According to optB86b-vdW, strontium dioxide (I4/mmm, No. 139) has a cell parameter a of 3.533 Å and a cell length c of 6.695 Å. In the lab, it shows a = 5.03 Å (CaC2 type, larger face-centred tetragonal cell).
According to DFT-LDA, B2 PdAl (Pm-3m) has a cell parameter a of 3.016 Å. Measurements on it find a = 3.049 Å (CsCl type, phase stable above 1128 K).
At the HSE06+D3 level, Lu5In3 (P63/mcm, No. 193) shows a cell parameter a of 8.739 Å and a cell length c of 6.292 Å.
According to r2SCAN+D4, baghdadite (Ca3ZrSi2O9) has a cell parameter a of 7.358 Å, a lattice constant b of 10.152 Å, a cell length c of 10.398 Å and an interaxial angle β of 91.07 °.